Calculations on Ti-alloyed polar Pca2₁ HfO2 with Ti on 6.25% of cation sites ((111) film under -3% biaxial strain, one quasirandom Hf30Ti2O64 supercell, lowest of the unconstrained polarization-reversal paths found, 32 f.u. reversed) with DFT (PBEsol) (remark: not checked against measurements; the path passes a structure below both polar states) yield a barrier height for polarization switching of 16.4 meV per formula unit.
Calculations on ZrO2 (polar orthorhombic Pca2₁) doped with Ca on 3.12% of the cation sublattice and charge-balanced by vacancies on 1.56% of O sites ((111) film, +2% biaxial strain, Zr31CaO63 SQS cell, homogeneous polarization switching via Pbcm with O crossing the cation planes) with DFT (PBEsol) (remark: not checked against measurements) yield a barrier height for polarization switching of 141.9 meV per formula unit, an energy of the polarization-reversed state with respect to the starting state, for a fixed dopant arrangement of -1.3 meV per formula unit and a half the switched polarization along c of 69.2 μC/cm².
With HSE06 on r2SCAN+rVV10 geometries, we obtain for HfO2 (polar orthorhombic Pca2₁) doped with Al on 6.25% of the cation sublattice and charge-balanced by vacancies on 1.56% of O sites ((001) film, +2% biaxial strain, Hf30Al2O63 SQS cell, homogeneous polarization switching via Pbcm with O crossing the cation planes) (remark: not checked against measurements) a barrier height for polarization switching of 213.5 meV per formula unit.
Calculations on Al,Sc-codoped polar orthorhombic (Pca2_1) ZrO2 with Al on 3.12% and Sc on 3.12% of the cation sites and compensating vacancies on 1.56% of the O sites (σ = 0, Zr30AlScO63 SQS (one configuration), homogeneous P reversal through P4_2/nmc) with r2SCAN+rVV10 (remark: not checked against measurements) yield a barrier height for polarization switching of 40.3 meV per formula unit, an energy of the polarization-reversed state with respect to the starting state, for a fixed dopant arrangement of 32.3 meV per formula unit and a half the switched polarization along c of 46.6 μC/cm².
Calculations on wurtzite AlN with B on 8.33% of the cation sites, with the dopants filling whole columns along c (stress-free, Al44B4N48 cell, lowest unconstrained path found for polarization reversal in 48 formula units) with r2SCAN meta-GGA (remark: not checked against measurements) yield a barrier height for polarization switching of 83.9 meV per formula unit.
Calculations on Hf0.5Zr0.5O2 (polar orthorhombic Pca2₁) doped with La on 6.25% of the cation sublattice and charge-balanced by vacancies on 1.56% of O sites ((111) film under -2% biaxial strain, one quasirandom Hf15Zr15La2O63 supercell, lowest of the unconstrained polarization-reversal paths found, 32 f.u. reversed) with HSE06 on r2SCAN+rVV10 geometries (remark: not checked against measurements) yield a barrier height for polarization switching of 54.5 meV per formula unit.
With DFT-LDA, we obtain for Zn-Ta co-doped wurtzite AlN with 33.3% Zn and 16.7% Ta on the cation sites (zero stress, single Al24Zn16Ta8N48 SQS, lowest-energy unconstrained switching path found, 48 f.u. reversed) (remark: not checked against measurements) a barrier height for polarization switching of 51.9 meV per formula unit.
With HSE06 on r2SCAN+rVV10 geometries, we obtain for Si-doped wurtzite Al0.75Sc0.25N with Si on 12.5% of cation sites and charge-compensating vacancies on 4.17% of cation sites (zero stress, single Al28Sc12Si6N48 SQS, lowest-energy unconstrained switching path found, 48 f.u. reversed) (remark: not checked against measurements) a barrier height for polarization switching of 63.0 meV per formula unit.
With DFT (PBEsol), we obtain for polar orthorhombic (Pca21) Hf0.5Zr0.5O2 ((111) film under -2% biaxial strain, one quasirandom Hf16Zr16O64 supercell, lowest of the unconstrained polarization-reversal paths found, 32 f.u. reversed) (remark: not checked against measurements) a barrier height for polarization switching of 25.0 meV per formula unit.
With r2SCAN+rVV10, we obtain for wurtzite Al0.67Sc0.33N with 33.3% Ga on the cation sublattice (zero stress, single Sc16Al16Ga16N48 SQS, lowest-energy unconstrained switching path found, 48 f.u. reversed) (remark: not checked against measurements) a barrier height for polarization switching of 72.8 meV per formula unit.
Calculations on ZrO2 (polar orthorhombic Pca2₁) doped with Ni on 3.12% of the cation sublattice and charge-balanced by vacancies on 1.56% of O sites (zero stress, single Zr31NiO63 SQS, lowest-energy unconstrained switching path found, 32 f.u. reversed) with DFT-LDA (remark: not checked against measurements; its saddle is one of uniform reversal) yield a barrier height for polarization switching of 26.9 meV per formula unit.
With r2SCAN meta-GGA, we obtain for wurtzite Al0.83Sc0.17N with 4.17% Lu on the cation sublattice (zero stress, single Al38Sc8Lu2N48 SQS, lowest-energy unconstrained switching path found, 48 f.u. reversed) (remark: not checked against measurements) a barrier height for polarization switching of 71.7 meV per formula unit.
Calculations on wurtzite AlN with 16.7% La on the cation sublattice (Al40La8N48 SQS (one configuration), (0001) film strained biaxially by +3%, homogeneous +P to -P or reverse switching through the layered hexagonal structure) with DFT (PBEsol) (remark: not checked against measurements) yield a barrier height for polarization switching of 264.3 meV per formula unit, an energy of the polarization-reversed state with respect to the starting state, for a fixed dopant arrangement of 8.2 meV per formula unit and a half the switched polarization along c of 107.6 μC/cm².
Calculations on wurtzite AlN with 8.33% Lu on the cation sublattice (Al44Lu4N48 SQS (one configuration), (0001) film strained biaxially by -3%, homogeneous +P to -P or reverse switching through the layered hexagonal structure) with HSE06 on r2SCAN+rVV10 geometries (remark: not checked against measurements) yield a barrier height for polarization switching of 657.7 meV per formula unit.
With DFT-LDA, we obtain for polar o-phase ZrO2 with Ce replacing 12.5% of the cations plane by plane, in adjacent cation planes normal to its a axis (stress-free Zr28Ce4O64 supercell, lowest-barrier unconstrained polarization reversal pathway found in 32 f.u.) (remark: not checked against measurements) a barrier height for polarization switching of 12.5 meV per formula unit.
Calculations on polar orthorhombic (Pca21) Hf0.5Zr0.5O2 with Gd on 6.25% of the cation sites and compensating vacancies on 1.56% of the O sites ((001) film at +3% biaxial strain, one quasi-random Hf15Zr15Gd2O63 cell, uniform polarization reversal with oxygen crossing the cation planes, through Pbcm) with HSE06 on r2SCAN+rVV10 geometries (remark: not checked against measurements) yield a barrier height for polarization switching of 196.2 meV per formula unit.